{"compound": "TaRuAs", "space_group": "F-43m, #216", "system": "+3% isotropic strain within the (111) plane", "method": "DFT-r2SCAN", "computed band gap [eV]": 0.67}
{"compound": "MgIn2TiO6", "space_group": "R3", "method": "MACE-MPA-0 (machine-learned potential)", "shear modulus (Hill average) [GPa]": 66.58, "Young's modulus (Hill average) [GPa]": 173.4, "elastic constant C11 [GPa]": 261.8, "elastic constant C12 [GPa]": 123.5, "elastic constant C13 [GPa]": 86.11, "elastic constant C33 [GPa]": 214.8}
{"compound": "Cd3Zn3S2Te4", "space_group": "Cm", "system": "+1.5% biaxial strain in the (001) plane", "method": "DFT-HSE06", "computed smallest direct gap [eV]": 1.056, "energy relative to the unstrained cell [meV/atom]": 3.582, "mean in-plane stress, positive in tension [GPa]": 1.304}
{"compound": "Mn5SbAs4", "space_group": "Immm, #71", "method": "DFT-r2SCAN", "energy of formation [eV per atom]": -0.35}